First-principles data

beta-Ga2O3 (C2/m), Ge on Ga's site next to Zn on Ga's site, charge 0, on the Ga site with 4 O at 1.84 to 1.87 Å by r²SCAN → Q_Ga (Bader, single atom at r = 4.6 Å from the defect centre) 1.91 e
hydroxyl-terminated α-Al₂O₃(0001) at a bridging OH coverage of 15.3 nm⁻², Ga atom (bonded to 3 Br, and to O of the surface) of intact adsorbed GaBr3, coverage 0.73 per nm² by r2SCAN on r2SCAN+rVV10 geometries → net Bader charge of the gallium atom in the ground state 1.50 e, final-state Bader charge of Ga, including the core-hole charge 1.72 e, adsorbate's uptake of Bader electrons in response to core ionisation (overstates the charge transfer) 0.19
bare GaAs(110), surface Ga atom (bonded to 3 As, and to Cl and Zr of the adsorbate; 0.6 Å below the adsorbate-free surface's top heavy atom) beside intact adsorbed ZrCl4, coverage 0.74 per nm² by r2SCAN on r2SCAN+rVV10 geometries → net Bader charge of the gallium atom in the ground state 0.76 e, final-state Bader charge of Ga, including the core-hole charge 0.71 e
wurtzite gallium nitride, Li_Ga-O_N complex, charge -1 by r²SCAN → mean Bader charge on 2 Ga atoms at 3.8 Å from the defect centre 1.61 e, mean Bader charge on 2 N atoms at 4.0 Å from the defect centre -1.62 e, mean Bader charge on 2 Ga atoms at 4.0 Å from the defect centre 1.61 e
bare (110) face of In₀.₅Ga₀.₅As, surface Ga atom (bonded to 3 As, and to O of the adsorbate; 0.6 Å below the adsorbate-free surface's top heavy atom) beside intact adsorbed MeOH, coverage 0.69 per nm² by r2SCAN on r2SCAN+rVV10 geometries (remark: the alloy is an ordered stand-in) → net Bader charge of the gallium atom in the ground state 0.85 e, final-state Bader charge of Ga, including the core-hole charge 0.80 e
hydroxylated monoclinic HfO2(-111), with 2.3 terminal OH and 2.3 bridging OH per nm², Ga atom (in C4H10Ga; bonded to 2 C, and to 2 O of the surface) of the adsorbed product of the step O-H* + GaEt3 → O-GaEt2* + C2H6, coverage 0.76 per nm² by r2SCAN on r2SCAN+rVV10 geometries (remark: the product may have lower forms) → net Bader charge of the gallium atom in the ground state 1.48 e, final-state Bader charge of Ga, including the core-hole charge 1.79 e, adsorbate's uptake of Bader electrons in response to core ionisation (overstates the charge transfer) 0.25
zincblende gallium phosphide (F-43m), Sn_P defect, charge -1 by r²SCAN → mean Bader charge on 4 Ga atoms at 2.5 Å from the defect centre 0.56 e, mean Bader charge on 12 P atoms at 3.9 Å from the defect centre -0.80 e
an extra Ga atom in amorphous SiO2 with one OH group to six Si, charge +1, mean over cells' lowest sites by r²SCAN (remark: the glass is a bond-switching model) → Bader charge on the Ga atom 1.16 e, M_tot 0.0 μ_B
an extra Ga atom in amorphous Ni50Ta50, relaxed from the largest voids, mean over sites by r²SCAN (remark: a learned potential made the glass) → net Bader charge on Ga in the relaxed resting position -0.36 e, V_Bader(Ga) at the energy minimum 14.5 Å^3, magnetic moment of Ga at its equilibrium site 0 μ_B, equilibrium distance between Ga and the closest atom 2.35 angstrom
HZO (Pc), Ga_Hf-Ta_Hf complex, polar orthorhombic phase, Hf and Zr in alternate (001) planes, charge 0, atom: Ga with 6 O at 1.94 to 2.26 Å, part of the defect by r²SCAN → net Bader charge on Ga in the ground state 1.98 e
an extra Ga atom in amorphous Ru70Ta30, relaxed from the largest voids, mean over sites by r²SCAN (remark: a learned potential made the glass) → net Bader charge on Ga at the saddle point of the lowest-barrier jump 0.06 e, atomic volume of Ga from Bader analysis, saddle point of the easiest hop 12.6 Å^3, atomic magnetic moment of Ga at the saddle of the minimum-barrier hop 0 μ_B, nearest-neighbor distance of Ga at the saddle point of the lowest-barrier hop 2.40 angstrom
amorphous InGaZnO4 with 6.9 OH per nm², surface Ga atom (bonded to 4 O; 4.7 Å below the adsorbate-free surface's top heavy atom) beside the adsorbed product of the step O-H* + O-AlCl2* → (O)2AlCl* + HCl (earlier: AlCl3 monomer binds at O-H and loses Cl as HCl), coverage 0.86 per nm² by r2SCAN on r2SCAN+rVV10 geometries (remark: one small patch, and a learned potential made the glass; the surface is metastable, as it has a lower form; the product may have lower forms) → net Bader charge of the gallium atom in the ground state 1.90 e, final-state Bader charge of Ga, including the core-hole charge 2.28 e
one Ga atom on free-standing monolayer InSe with one Se vacancy in the upper face, where it lands from below by r2SCAN+rVV10 → Bader charge on the Ga atom 0.59 e, Ga magnetic moment (Hirshfeld) 0.01 μ_B, M_tot 1 μ_B, nearest-neighbor Ga–Se distance 2.80 angstrom
Ga atom occupying an Ti site in amorphous TiSi, mean over sites by r²SCAN (remark: a learned potential made the glass) → Bader charge on the Ga atom -0.17 e, Bader atomic volume of Ga 16.3 Å^3, Ga magnetic moment 0 μ_B, NN distance around Ga 2.54 angstrom